First-principles data

Within GGA-PBEsol, the (11-20) surface plane of Li2ZnSi3 (space group P3m1) (8.1 Å thick film) is found to have an E_vac − E_F of 3.96 eV.